First-principles data

amorphous InGaZnO4 of low density (4.75 g/cm³), O atom (bonded to 2 Ga and 1 Zn; 2.93 Å from the defect) at an O vacancy holding one H (charge +1; as H on metal; the missing O was bonded to 2 In and 1 Ga; nearest metals Ga at 1.8 Å, In at 2.3 Å, In at 2.7 Å, Zn at 3.2 Å and In at 3.5 Å) by LAK on r²SCAN geometries (remark: such values missed their lab check; a learned potential made the glass; the sign means little, as η is near 1) → quadrupole coupling C_Q of ¹⁷O -5.05 MHz